Simulation summary

- ordered In<sub>0.875</sub>Al<sub>0.125</sub>P (F-43m, cubic), Mg atom occupying an In lattice site, site 24g at 0.0 0.25 0.25, in the growth that favours it most: r²SCAN+rVV10 with HSE06 band edges formation energy (E<sub>F</sub> = E<sub>g</sub>/2) 0.43 eV
- ordered Ga<sub>0.75</sub>Al<sub>0.25</sub>N (Cm, monoclinic): DFT (r2SCAN) distance to the convex hull 4 meV per atom, atomisation energy per atom 4.80 eV atom⁻¹, density 5.45 g cm⁻³
- PrLi<sub>3</sub>Sb<sub>2</sub>(10-10) surface (P-3m1, trigonal), outermost layer Li (out of LiSb), subsurface Sb (out of LiSb) and LiPr: DFT (r2SCAN) directionally averaged tensile surface stress 0.6 N/m
- Mg2PdO4 (Cmmm), (110) surface, ending in half a plane of Mg over 2 O: DFT (r2SCAN) directionally averaged tensile surface stress -1.1 N/m
- Sr<sub>2</sub>Ge<sub>3</sub>O<sub>8</sub>(100) surface (C2/m, monoclinic), outermost layer Sr, subsurface O: DFT (r2SCAN) surface formation energy 1.01 J/m^2
- gallium nitride, complex of a Cd atom occupying a Ga lattice site and a Li atom occupying a Ga lattice site: hybrid DFT (HSE06) (remark: the host may rearrange around Cd_Ga–Li_Ga(+1)) complex binding energy for p-type limit, E<sub>F</sub> = E<sub>v</sub> (> 0 is attractive) 1.12 eV
- eta-carbide-type Pd<sub>2</sub>Zr<sub>4</sub>O(100) surface, outermost layer half a layer of Zr, subsurface Zr: DFT (r2SCAN) vacuum work function 3.46 eV
- CH<sub>3</sub>NH<sub>3</sub>AsO<sub>2</sub>·H<sub>2</sub>O(001) surface (P2<sub>1</sub>, monoclinic), outermost layer H, subsurface O: r²SCAN+rVV10 surface formation energy 0.26 J/m^2
- BaSc2Te4 (Pnma), interstitial Ba, in the growth that favours it most: r²SCAN+rVV10 with HSE06 band edges (remark: further charges may be stable) defect formation energy at the valence band maximum (q = +2) 2.29 eV, defect formation energy at the valence band maximum (q = +1) 3.24 eV, defect formation energy at the valence band maximum (q = 0) 4.26 eV
- antifluorite Mg2Ge (Fm-3m), (331) surface, ending in Mg over Ge: DFT (r2SCAN) surface formation energy 0.83 J/m^2
- orthorhombic zinc tantalate, Ta vacancy, site 4c at 0 0.78 0.25, in the growth that favours it most: r²SCAN with HSE06 band edges formation energy (E<sub>F</sub> = E<sub>g</sub>/2) 4.19 eV
- WCu<sub>2</sub>Te<sub>4</sub> (P-42m, tetragonal): r²SCAN+rVV10 atomic volume 28.3 Å³ per atom